Calculations on a neutral Ru-on-Nb antisite in Ru₃Nb₂Y in No. 123 (24-atom supercell, referenced to the pure elements) with MACE-MPA-0 (machine-learned potential) yield an E_f of 1.56 eV.

Calculations on a neutral Cd-on-Te antisite in Cd2SeTe in P3m1 (36-atom cell, from the pure elements) with MACE-MPA-0+D3(BJ) (machine-learned potential) yield an E_f of 2.27 eV.

Calculations on a neutral missing Si atom in Pd₂ZrSi₂ in No. 139 (25-atom supercell, referenced to the pure elements) with DFT (r2SCAN) yield an E_f of 2.12 eV.

With PET-OMAD-S (machine-learned potential), we obtain for neutral interstitial Li in ordered Si₃.₅Ge₁.₅C₂ in No. 1 (28-atom supercell, referenced to the pure elements) an E_f of 0.72 eV.

With SevenNet-l3i5 (machine-learned potential), we obtain for neutral interstitial O in scandium monoselenide in No. 194 (36-site supercell, μ_Sc at the Sc-rich limit) an E_f of -3.37 eV.

Calculations on a neutral missing Se atom (next to 1 Cd, 2 Pb and 3 Sn) in Sn₂CdPbSe₄ in No. 2 (32-atom supercell, referenced to the pure elements) with DFT (r2SCAN) yield an E_f of 2.04 eV.

With rev-vdW-DF2, we obtain for a neutral Bi-on-Sn antisite in Hf₄SnC₂Bi in No. 187 (32-atom supercell, referenced to the pure elements) (remark: doubtful: it includes the strain energy of another functional's geometry) an E_f of 0.68 eV.

With vdW-DF-C09, we obtain for a neutral Hf vacancy (site 2 of 2) in Hf2TiGeO8 in P2 (36-atom cell, from the pure elements) (remark: doubtful: it includes the strain energy of another functional's geometry) an E_f of 16.34 eV.